## SrIrGa [C2/m]
DFT (r2SCAN) results
small-sphere absorption in water over the 400–700 nm range: 16 μm²/μm³
small-sphere absorption in water over the 700–1350 nm range: 8.5 μm²/μm³

## FeSrF₄ [C2/c, monoclinic]
r²SCAN+U results
bulk modulus B0: 75 GPa

## Ga₂ZnPt₂Sc [P3̄m1, trigonal]
DFT (r2SCAN) results
CIELAB lightness: 76
a*: 2
CIELAB b*: 5
CIELAB chroma C*: 6

## C20H15BrN2OS [P-1]
r²SCAN+rVV10 results
m*_DOS (electrons): 10 m0
effective density of states for electrons at room temperature: 7.9e+20 cm^-3
splitting between the lowest and second-lowest conduction bands: 0.02 eV
effective mass of a hole (m*h): 38 m0
hole DOS mass mdh: 10 m0
effective valence band density of states (300 K): 8.1e+20 cm^-3

## InRbCs₂As₂ [Ibam, orthorhombic]
r²SCAN+rVV10 shifted to the HSE06 gap results
calculated optical absorption onset relative to Eg: 0.28 eV
optical absorption edge at 10 μm⁻¹ (direct transitions only): 2.20 eV
α at 589 nm (direct transitions only): 7.8 per μm
theoretical maximum power conversion efficiency of a 0.5 μm thick solar cell from direct absorption: 24.8 %

## BiTeI [P3m1, trigonal]
hybrid DFT (HSE06) results
calculated band gap: 1.70 eV
observed: optical gap = 0.39 eV (295 K, absorption)

## LiRa2AtO6 [Fm-3m]
r²SCAN + spin-orbit coupling results
spin-orbit-induced spin splitting in the valence band: 0.00 meV
coefficient α of the SOC-induced valence-band spin splitting: 0.00 eV Å
conduction-band spin splitting: 0.00 meV
SOC-induced spin-splitting parameter α (conduction band): 0.00 eV Å

## CuRbICl₆ [C2, monoclinic]
hybrid DFT (HSE06) results
highest Cu on-site moment magnitude within atom-centered spheres: 0.63 μB

## BAsO₃ [P2₁/c, monoclinic]
r²SCAN+rVV10 results
hole DOS mass mdh: 6.0 m0
effective valence band density of states (300 K): 3.7e+20 cm^-3
E(VB) − E(VB−1): 0.10 eV

## CrCsP₂O₇ [P2₁/c, monoclinic]
r²SCAN+U results
nearest-neighbour P–O distance: 1.50 angstrom
nearest-neighbour Cr–O distance: 1.96 angstrom
nearest-neighbour Cs–O distance: 2.94 angstrom

## CuSmS₂ [P2₁/c, monoclinic]
DFT (r2SCAN) results
me*: 0.47 m0

## Y₃AsTe₂ [P3̄m1, trigonal]
r²SCAN+rVV10 results
shear modulus of elasticity: 40.1 GPa
Young's modulus E: 101 GPa
negative ratio of transverse to axial strain: 0.26
crystal density: 6.03 g/cm³
bulk modulus −V(∂P/∂V): 71.5 GPa
universal anisotropy index A^U: 1.7

## SrLi₂K₂F₇ [C2/m, monoclinic]
DFT (r2SCAN) results
mean atomic volume: 13.1 Å³ per atom

## RbBSe₃ [P2₁/c, monoclinic]
r²SCAN+rVV10 results
magnitude of CQ(B): 0.316 MHz
position of the highest-frequency peak in the boron NQR spectrum: 0.159 MHz

## Na6WN4 [P63mc]
hybrid DFT (HSE06) results
calculated band gap: 2.68 eV

## GaLiSi [F4̄3m, cubic]
DFT (r2SCAN) results
nearest-neighbour Ga–Si distance: 2.52 angstrom
nearest-neighbour Li–Ga distance: 2.52 angstrom